Pb2SnTiS6 (Amm2) by PBE => mean electron effective mass 1.13 m_e
ZnSnO3 (R3c), -3.6% biaxial strain in the (0001) plane by TASK => mean electron effective mass 0.26 m_e
In2AlAs3 (Cc), -1% biaxial strain in the (010) plane by PBEsol => mean electron effective mass 0.03 m_e
CdZn3O4 (Cm) by PBE => mean electron effective mass 0.08 m_e